Calculated properties

Task: estimate the TASK result for missing O atom near the interface of amorphous La$_2$O$_3$ with amorphous SiO$_2$ (2-coordinated site (all Si) in amorphous SiO$_2$, 5.8 Å away from interface 2) (remark: one site in one model; includes a wider rearrangement of the stack; not converged with the cell's size; an unsure charge correction; the same calculation in HSE06 missed its lab check).
Answer: Fermi level above the amorphous La$_2$O$_3$ VBM at which charge states +2 and 0 have equal formation energy 2.43 eV

Q: What does LAK on r²SCAN geometries give for an O atom (neighbours Zn at 1.94 Å (which has 4 O), Ga at 1.99 Å (4 O), In at 2.10 Å (4 O), Zn at 2.11 Å (5 O); 2.41 Å from the defect) at an O vacancy (charge +2; the missing O was bonded to 1 In, 1 Ga and 1 Zn; nearest metals Zn at 2.5 Å, In at 2.8 Å, Ga at 2.9 Å, Ga at 3.2 Å and Zn at 3.3 Å) in amorphous 1:2:1 indium-gallium-zinc oxide (remark: such values missed their lab check; a learned potential made the glass; the sign means little, as η is near 1)?
A: The nuclear quadrupole coupling constant C_Q of ¹⁷O is 1.75 MHz and the EFG tensor asymmetry is 0.81.